First-principles data

* K6Hg3O (C2/m): DFT (PBEsol) DOS near EF (about ±0.2 eV) 0.526 states/eV per atom
* aluminum antimonide (P4₂/mnm), -1.5% uniaxial strain along [110], other dimensions held: DFT (PBEsol) strain energy Es 1.561 meV per atom, uniaxial tensile stress (negative in compression) -1.032 GPa
* Ag₂BGaSe₄ (I4̄): r2SCAN+D3(BJ) enthalpy of formation -0.3 eV atom⁻¹
* BeCu₂S₃SeSn (P1), at 20 GPa: DFT (PBEsol) calculated energy gap 0.7 eV
* Ca4Rh2NiPdZn2 (Cm): AM05 (remark: doubtful: it includes the strain energy of another functional's geometry) ΔE_mix vs. Imm2 Ca₂RhPdZn and Imm2 Ca₂RhNiZn 3.464 meV per atom
* Al3B3As4Sb2 (P3m1), -1.5% biaxial strain in the (0001) plane: DFT (r2SCAN) calculated energy gap 0.0 eV
* B₆Nb₂W (R3̄m): hybrid DFT (HSE06) incompressibility 313 GPa
* ordered In₀.₂₅Al₀.₇₅Sb₀.₂₅As₀.₇₅ (Pm): DFT (r2SCAN) calculated energy gap 1.1 eV
* Ge₄MnTi₇ (C2/m): PET-OMAD-S (machine-learned potential) cell volume per atom 15 A^3/atom
* cesium arsenate (P6₃): DFT (PBEsol) c33 14.29 GPa, c44 5.49 GPa, VRH Poisson's ratio 0.336, polycrystalline P-wave velocity 1.600 km/s, speed of sound (shear waves, polycrystal) 0.795 km/s, Debye temperature derived from elastic moduli 86.63 K
* CrPbS₂ (R3̄m): MACE-MPA-0 (machine-learned potential) c11 81.63 GPa, c12 36.40 GPa, c13 31.75 GPa, c33 104.6 GPa, c44 -1.50 GPa
* BaMn₂Sn₂ (I4/mmm), +2.25% shear strain between [100] and [001]: optB86b-vdW magnetization M 0.0 μB per atom
* La₃Sn (Pm3̄m): DFT (PBEsol) DOS near EF (about ±0.4 eV) 1.155 states/eV per atom, Hill-averaged shear modulus GH 27.01 GPa, modulus of elasticity (Hill average) 68.45 GPa, c11 73.51 GPa, c12 36.80 GPa, c44 34.99 GPa
* Ba₂Cu₃ (R3̄m): DFT (PBEsol) c33 43.93 GPa, c44 19.79 GPa, free-carrier plasma energy averaged over all directions 3.487 eV, intraband plasma frequency ωp (E ∥ ab) 3.365 eV, intraband plasma frequency ωp (E ∥ c) 3.719 eV, direction-averaged ρλ 21.30 10⁻¹⁶ Ω m²
* LaMgSn₂ (P4/mmm): optPBE-vdW DOS near EF (about ±0.2 eV) 0.585 states/eV per atom, Hill-averaged shear modulus GH 27.41 GPa, modulus of elasticity (Hill average) 69.51 GPa, c11 75.23 GPa, c12 31.88 GPa, c13 35.94 GPa
* GaLaPdZn (R3m): DFT (PBEsol) (remark: without LO-TO splitting) highest Γ-point phonon frequency 206 cm⁻¹
* MoSi₂Ti₃ (Fmm2): PET-MAD-S 1.6 (machine-learned potential) cell volume per atom 15 A^3/atom
* ordered SnS₀.₅Se₁.₅ (C2): PET-OMat-S (machine-learned potential) cell volume per atom 34 A^3/atom
* Al₃S₄SbSe₂ (Cm): DFT (r2SCAN) cell volume per atom 26 A^3/atom
* AsBiO₆RaSr (R3): hybrid DFT (HSE06) calculated minimum direct energy gap 3.812 eV
* BaO₃Pd (P6₃mc): LMBJ calculated energy gap 2.9 eV
* NbSi (Fm-3m): hybrid DFT (HSE06) (remark: doubtful: it includes the strain energy of another functional's geometry) enthalpy of formation -0.3 eV atom⁻¹
* RaCd2Sb2 (P-3m1), at 6 GPa: HISS+SOC calculated energy gap 0.8 eV
* Be₃MgS₂Te₂ (R3m): hybrid DFT (HSE06) enthalpy of formation -0.7 eV atom⁻¹
* AlCo₃V₂ (P4/mmm): AM05 DOS near EF (about ±0.2 eV) 0.914 states/eV per atom, spin polarization around the Fermi energy 50.83 %, largest atomic spin magnetic moment 1.357 μ_B
* Cu4Zn2SiGeSe5S3 (P1): HSE12 calculated energy gap 2.0 eV
* Li2AlO2F (P-3m1): DFT (PBEsol) Hill-averaged shear modulus GH 90.10 GPa, modulus of elasticity (Hill average) 217.7 GPa, c11 326.1 GPa, c12 75.15 GPa, c13 32.68 GPa
* Sr2ScTaO6 (P4/mmm): hybrid DFT (HSE06) calculated energy gap 4.6 eV
* YRh3P (I4mm): DFT (PBEsol) unit-cell parameter a 3.937 Å, lattice parameter c 10.34 Å, density 8.883 g/cm^3, average nearest-neighbour interatomic distance 2.373 Å
* Cd2Zn3S2Se3 (R3m), +1% biaxial strain in the (11-20) plane: DFT-LDA calculated minimum direct energy gap 0.561 eV
* Ba₂IrNiO₆ (Fm3̄m), +3% biaxial strain in the (001) plane, other dimensions held: DFT (PBEsol) lowest optical phonon frequency at Γ (imaginary shown as negative) 91.04 cm⁻¹
* AlAs₄BGa₂ (R3m): HISS calculated energy gap 1.1 eV